* CaSc<sub>2</sub>Te<sub>4</sub> (space group P2/m), negative charge carriers (e⁻): r²SCAN+SOC (remark: The undoped crystal's own electrons and holes change the coefficient by 10 μV/K or more up to 10¹⁸ per cm³ at 300 K, up to 10¹⁹ at 600 K and up to 10²⁰ at 900 K, and the second set's often at heavier doping and lower temperature too. Those values hang on the gap, and on giving electrons and holes the same relaxation time. r2SCAN usually makes a gap too narrow. HSE06 gives these bands a gap of 0.54 eV) highest power factor over relaxation time (300 K) 8.1 ×10¹⁰ W/(m K² s), highest power factor over relaxation time (600 K) 26 ×10¹⁰ W/(m K² s), highest power factor over relaxation time (900 K) 46 ×10¹⁰ W/(m K² s)
* Ni(HSeO<sub>3</sub>)<sub>2</sub>·4H<sub>2</sub>O (space group C2/c): r²SCAN+U+rVV10 and HSE06 electronic permittivity 2.53, ionic permittivity 3.06, refractive index 1.59, birefringence 0.094, reflectance below the gap 0.052, electronic polarisability 18.8 Å³ per formula unit